DFT results

When the (11-20) surface plane of barium hexafluoronickelate(IV) (BaNiF₆) [R-3m, No. 166] (3.7 Å slab) is calculated with SG4 (remark: doubtful: it includes the strain energy of another functional's geometry), the surface energy is 0.21 J/m². We ran MACE-MPA-0 (machine-learned potential) on the (11-20) surface plane of PtU [R-3m, No. 166] (4.3 Å slab) and found that its surface energy is 1.57 J/m². When the (010) surface plane of Rh₅VTi₆ [Cmmm, No. 65] (6.4 Å slab) is calculated with DFT-PBEsol, the surface energy is 2.08 J/m². When the (010) surface of GeSiC [Cm] (8.3 Å film) is calculated with DFT-r2SCAN (remark: doubtful: the cell may not be fully relaxed), the surface energy is 1.30 J/m². We ran DFT-r2SCAN on the (10-10) surface plane of GaCuMn [P-62m, No. 189] (8.1 Å slab) and found that its surface energy is 1.34 J/m². We ran mBEEF on the (110) surface plane of GaNiRuMn [F-43m, No. 216] (8.3 Å slab) (remark: doubtful: it includes the strain energy of another functional's geometry) and found that its surface energy is 1.92 J/m². When the (11-20) surface plane of ZnCd₂SSe₂ [P3m1, No. 156] (8.3 Å slab) is calculated with r2SCAN+D4, the surface energy is 0.47 J/m². We ran DFT-PBEsol on the (11-20) surface plane of Cu₂AgRu [P3m1, No. 156] (8.0 Å slab) and found that its surface energy is 1.71 J/m². When the (010) surface of CuVO3 [Cm] (9.4 Å film) is calculated with vdW-DF2 (remark: doubtful: it includes the strain energy of another functional's geometry), the surface energy is 0.80 J/m². When the (10-10) surface plane of SnFe₅ [P-3m1, No. 164] (7.1 Å slab) is calculated with DFT-HSE06 (remark: doubtful: it includes the strain energy of another functional's geometry), the surface energy is 1.88 J/m². When the (101) surface plane of Au₂PtMg₃ [P4/mmm, No. 123] (9.1 Å slab) is calculated with rev-vdW-DF2 (remark: doubtful: it includes the strain energy of another functional's geometry), the surface energy is 1.36 J/m². When the (010) surface plane of AlAg₂F₅ [Immm, No. 71] (14.0 Å slab) is calculated with r2SCAN+D3(BJ)+SOC (remark: doubtful: it includes the strain energy of another functional's geometry), the surface energy is 0.73 J/m². We ran DFT-PBEsol on the (11-20) surface of RuTlF6 [R-3m] (3.9 Å film) and found that its surface energy is 0.07 J/m². We ran r2SCAN+rVV10 on the (001) surface of RuIr [Pmma] (18.8 Å film) (remark: doubtful: it includes the strain energy of another functional's geometry) and found that its surface energy is 3.32 J/m². When the (0001) surface plane of AlTaSi [P3₂12, No. 153] (13.5 Å slab) is calculated with WC (remark: doubtful: it includes the strain energy of another functional's geometry), the surface energy is 2.18 J/m². We ran PET-OMat-S (machine-learned potential) on the (110) surface of Ca4Mg [P-421c] (9.9 Å film) and found that its surface energy is 0.44 J/m². When the (110) surface plane of Ru₅TaSi₄ [P4/mmm, No. 123] (4.1 Å slab) is calculated with r2SCAN+D3(BJ)-ATM+SOC (remark: doubtful: it includes the strain energy of another functional's geometry), the surface energy is 2.41 J/m². We ran DFT-PBEsol on the (100) surface plane of Mn₂MoB₄ [Immm, No. 71] (6.0 Å slab) and found that its surface energy is 3.44 J/m². We ran DFT-HSE06 on the (110) surface plane of AlMn₂Si [P4/mmm, No. 123] (8.1 Å slab) (remark: doubtful: it includes the strain energy of another functional's geometry) and found that its surface energy is -0.60 J/m². We ran DFT-PBEsol on the (001) surface plane of NaCl-type indium arsenide (11.3 Å slab) and found that its surface energy is 0.38 J/m². As measured, InAs (F-43m) has a surface energy of 0.43 J/m² (single crystal, (110) face, indentation). When the (10-11) surface plane of Fe₆V₇ [R-3m, No. 166] (8.0 Å slab) is calculated with DFT-PBEsol (remark: doubtful), the surface energy is 3.30 J/m². We ran DFT-HSE06 on the (10-10) surface of FeCo3Pd2 [P-3m1] (9.1 Å film) (remark: doubtful: it includes the strain energy of another functional's geometry) and found that its surface energy is 1.66 J/m². When the (100) surface plane of NiRuLaAs₂ [P4/nmm, No. 129] (6.4 Å slab) is calculated with DFT-r2SCAN, the surface energy is 1.28 J/m². We ran DFT-r2SCAN on the (110) surface of CeN [Fm-3m] (8.8 Å film) and found that its surface energy is 1.82 J/m².